Calculated properties

## a-GaSiTeSe (atomic ratio Ga:Si:Te:Se = 13:16:56.1:14.9)
HSE06 results
remark: a learned potential made the glass
calculated bandgap without tail states: 1.690 eV